Calculated properties

Crystal & Theory & Remark & Result \\
\hline
the reaction cyclo[C(CH2CH3)(O)CHCHCHCH]* + O* → cyclo[C(CH2CH3)(O)CHCCHCH]* + OH* on Rh(211) & harmonic transition-state theory on rev-vdW-DF2 & this method missed its lab check on barriers; a lower minimum lies just before the saddle & log10 of the forward rate constant in site⁻¹ s⁻¹ at 200 °C and unit coverages 4.8; log10 of the forward rate constant in site⁻¹ s⁻¹ at 300 °C and unit coverages 6.2; log10 of the forward rate constant in site⁻¹ s⁻¹ at 400 °C and unit coverages 7.2 \\
elementary step CCHCHCCCHCC* + * → CCHCHCCCHC* + C* on Ir(211) & harmonic transition-state theory on rev-vdW-DF2 & this method missed its lab check on barriers & log10(k1/s⁻¹), forward step, T = 200 °C -0.7; log10(k1/s⁻¹), forward step, T = 300 °C 1.8; log10(k1/s⁻¹), forward step, T = 400 °C 3.6; log10 kb (s⁻¹ per site, unit coverages) at 300 °C 1.0 \\